compound  space group  theory  remark  result
Zr2AlC MAX phase  P63/mmc  DFT (r2SCAN)  -  elongation of the equilibrium morphology 1.15; flatness of the equilibrium crystal shape 1; relative area of the most exposed facet family in the Wulff construction 42 %; average surface energy of the equilibrium crystal shape 1.866 J/m^2; formation energy of a 5-nanometer particle -0.485 eV atom⁻¹; particle sphericity from the Wulff construction 0.94
hexagonal Li-Mg compound LiMg15  P-6m2, hexagonal  DFT (r2SCAN)  -  elongation of the equilibrium morphology 1; flatness of the equilibrium crystal shape 1.02; relative area of the most exposed facet family in the Wulff construction 44 %; average surface energy of the equilibrium crystal shape 0.69 J/m^2; formation energy of a 5-nanometer particle 0.116 eV atom⁻¹; particle sphericity from the Wulff construction 0.93
orthorhombic Hf5C4N  Immm, orthorhombic  DFT (r2SCAN)  -  elongation of the equilibrium morphology 1; flatness of the equilibrium crystal shape 1; average surface energy of the equilibrium crystal shape 1.81 J/m^2; formation energy of a 5-nanometer particle -1.095 eV atom⁻¹; particle sphericity from the Wulff construction 0.81
monoclinic Cd2Ge2As3N  C2, monoclinic  r2SCAN+rVV10  -  elongation of the equilibrium morphology 1.01; flatness of the equilibrium crystal shape 1.121; relative area of the most exposed facet family in the Wulff construction 24 %; average surface energy of the equilibrium crystal shape 0.81 J/m^2; formation energy of a 5-nanometer particle 0.088 eV atom⁻¹; particle sphericity from the Wulff construction 0.95
orthorhombic La-Ni-Zn compound La3Ni6Zn5  Immm, orthorhombic  r2SCAN+rVV10  -  elongation of the equilibrium morphology 1.11; flatness of the equilibrium crystal shape 1.077; relative area of the most exposed facet family in the Wulff construction 32 %; average surface energy of the equilibrium crystal shape 1.41 J/m^2; formation energy of a 5-nanometer particle -0.147 eV atom⁻¹; particle sphericity from the Wulff construction 0.95
tetragonal Sc-Os-Sn compound Sc2OsSn  P4/mmm, tetragonal  DFT (r2SCAN)  -  elongation of the equilibrium morphology 1; flatness of the equilibrium crystal shape 1.303; relative area of the most exposed facet family in the Wulff construction 24 %; average surface energy of the equilibrium crystal shape 1.44 J/m^2; formation energy of a 5-nanometer particle -0.361 eV atom⁻¹; particle sphericity from the Wulff construction 0.96
rhombohedral scandium titanium nitride (Sc8TiN6)  R-3, rhombohedral  r2SCAN+rVV10  -  elongation of the equilibrium morphology 1; flatness of the equilibrium crystal shape 1.116
Ta2W3Mo4  P-3m1  DFT (r2SCAN)  -  elongation of the equilibrium morphology 1.02; flatness of the equilibrium crystal shape 1; relative area of the most exposed facet family in the Wulff construction 37 %; average surface energy of the equilibrium crystal shape 3.32 J/m^2; formation energy of a 5-nanometer particle 0.291 eV atom⁻¹; particle sphericity from the Wulff construction 0.95
MnNi12Sb3  P4/mmm  DFT (r2SCAN)  -  elongation of the equilibrium morphology 1; flatness of the equilibrium crystal shape 1.07; average surface energy of the equilibrium crystal shape 1.52 J/m^2; formation energy of a 5-nanometer particle 0.036 eV atom⁻¹
tetragonal Zr-V-Al compound ZrV2Al4  I4/mmm, tetragonal  DFT (r2SCAN)  -  elongation of the equilibrium morphology 1; flatness of the equilibrium crystal shape 1.082; relative area of the most exposed facet family in the Wulff construction 36 %; average surface energy of the equilibrium crystal shape 2.02 J/m^2; formation energy of a 5-nanometer particle -0.219 eV atom⁻¹; particle sphericity from the Wulff construction 0.97
orthorhombic lanthanum nickel sulfide (La2NiS)  Cmcm, orthorhombic  r2SCAN+rVV10  -  elongation of the equilibrium morphology 1.07; flatness of the equilibrium crystal shape 1.19; relative area of the most exposed facet family in the Wulff construction 49 %; average surface energy of the equilibrium crystal shape 0.908 J/m^2; formation energy of a 5-nanometer particle -1.117 eV atom⁻¹; particle sphericity from the Wulff construction 0.87
Ag3Au4  Immm  r2SCAN+rVV10  -  elongation of the equilibrium morphology 1; flatness of the equilibrium crystal shape 1.01; average surface energy of the equilibrium crystal shape 1.282 J/m^2; formation energy of a 5-nanometer particle 0.104 eV atom⁻¹; particle sphericity from the Wulff construction 0.94
monoclinic rubidium cobalt oxide (Rb6Co2O7)  P21/c, monoclinic  r2SCAN+U  with most of the surface rearranged  elongation of the equilibrium morphology 1.032; flatness of the equilibrium crystal shape 1.35; relative area of the most exposed facet family in the Wulff construction 30 %; average surface energy of the equilibrium crystal shape 0.38 J/m^2; formation energy of a 5-nanometer particle -1.359 eV atom⁻¹; particle sphericity from the Wulff construction 0.91
SrPt3Cu2  P6/mmm  DFT (r2SCAN)  -  elongation of the equilibrium morphology 1.1; flatness of the equilibrium crystal shape 1; relative area of the most exposed facet family in the Wulff construction 24 %; average surface energy of the equilibrium crystal shape 1.57 J/m^2; formation energy of a 5-nanometer particle -0.377 eV atom⁻¹; particle sphericity from the Wulff construction 0.98
hexagonal Y-Cu-In compound YCuIn  P-62m, hexagonal  r2SCAN+rVV10  -  elongation of the equilibrium morphology 1; flatness of the equilibrium crystal shape 1.09; relative area of the most exposed facet family in the Wulff construction 51 %; average surface energy of the equilibrium crystal shape 1.46 J/m^2; formation energy of a 5-nanometer particle -0.274 eV atom⁻¹; particle sphericity from the Wulff construction 0.96
monoclinic Sc3TeS  P21/m, monoclinic  DFT (r2SCAN)  -  elongation of the equilibrium morphology 1.04; flatness of the equilibrium crystal shape 1.06; relative area of the most exposed facet family in the Wulff construction 31 %; average surface energy of the equilibrium crystal shape 0.877 J/m^2; formation energy of a 5-nanometer particle -1.164 eV atom⁻¹; particle sphericity from the Wulff construction 0.93